* CO2* on Al-terminated Ni2Al3(10-11): optB88-vdW//rev-vdW-DF2 (remark: the same calculation in rev-vdW-DF2 missed its lab check) adsorption energy ΔE_ads (exothermic negative) -2.00 eV, formation energy relative to H2O(g), CH4(g) and H2(g) -0.12 eV